{"compound": "K2LaPuO4", "space_group": "P2/m", "method": "DFT (r2SCAN)", "mean atomic volume [A^3/atom]": 18.0}
{"compound": "Ca₂ScPd₃", "space_group": "P4/mmm, #123", "method": "DFT (r2SCAN)", "mean atomic volume [A^3/atom]": 20.3}
{"compound": "CdGe2Br6", "space_group": "C2/m", "method": "r2SCAN+rVV10", "mean atomic volume [A^3/atom]": 29.0}
{"compound": "Ti₄RhCu", "space_group": "Cmmm, #65", "method": "DFT (r2SCAN)", "mean atomic volume [A^3/atom]": 15.2}